Calculated properties

We ran HSE on Bi5KS8 (No. 8) and found that its Young's modulus in HSE06 is 24 GPa, its shear modulus is 10 GPa, its bulk modulus is 18 GPa, its shear modulus of the softest plane and direction is 3.4 GPa and its least Poisson's ratio over all directions is -0.240.